Simulation summary

Cd7Zn8SnTe12Se4 (P1), gap: HSE06, wavelength: 589, thickness: 500 | r2SCAN with spin-orbit coupling, by independent particles and with the shift to HSE06's gap (remark: rough) | optical absorption coefficient at 589 nm including spin-orbit coupling 3.92 per μm